Computed values

Formula	Symmetry	System	Functional	CBM depth below vacuum [eV]
AlBNSb	P3m1	(11-20)-oriented surface, 6.8 Å film	vdW-DF-cx	4.1